Computed values

## BAs (F-43m) with 3.12% of the B atoms replaced by Be (1.1×10²¹ cm⁻³), neutral dopants on a regular lattice, r2SCAN cell of the dopant-free crystal
r2SCAN results
remark: the same calculation in HSE06 missed its lab check
SOC-induced change in optical effective mass (undoped host, rigid bands, same hole concentration): 10 %

## clean (111) surface of iridium, band of the antisymmetric deformation of CH3 bonded to Si (6 modes per cell) at the reacting site before the step SiMe3* → SiMe2* + Me* (earlier: SiMe3(NMe2) dissociates at its bond to NMe2), 1.0 nm² surface cell
PBEsol results
remark: such values missed their lab check in r2SCAN+rVV10
harmonic band position averaged over modes with intensities as weights: 1364 cm⁻¹